DFT results

reaction Ru(chd)(CO)3* → Ru(cyclo[CH2CHCHCHCHCH])(CO)3* + H* on Ru(0001) precovered with 7.5 CO per nm², 1.59 nm² cell, chd: 1,3-cyclohexadiene / rev-vdW-DF2 (remark: this method missed its lab check on clean surfaces' barriers; the barrier may be too high, as the path starts above the reactants' lowest state; it binds differently on the clean surface; the clean surface's cell may differ in width) / ΔΔE_TS (covered − clean, each vs. gas phase): 1.32 eV